Computed values

- Th₃ScPb₃Bi (#160): r2SCAN magnetization M 0.00 μ_B/atom
- CsAlGeTe₃ (#63): r2SCAN+rVV10 magnetization M 0.00 μ_B/atom
- Lu2RuS (R-3m): r2SCAN magnetization M 0.00 μ_B/atom
- NiAuSn₂ (#164): r2SCAN magnetization M 0.00 μ_B/atom
- Ca₂PF (#59): r2SCAN magnetization M 0.00 μ_B/atom
- CaLa2GeBr4 (P-3m1): r2SCAN+rVV10 magnetization M 0.00 μ_B/atom
- BaSrBi (I4/mmm): r2SCAN+rVV10 magnetization M 0.00 μ_B/atom
- Y(OH)₂Br (#11): optB86b-vdW magnetization M 0.00 μ_B/atom
- FeTiO₃ (iron titanium trioxide) (#9): r2SCAN+U magnetization M 0.00 μ_B/atom
- KHg2ScO4 (C2/m): r2SCAN magnetization M 0.00 μ_B/atom
- CsClF (#139): rev-vdW-DF2 magnetization M 0.00 μ_B/atom
- K₂SrAu₃Sb₃ (#193): r2SCAN+rVV10 magnetization M 0.00 μ_B/atom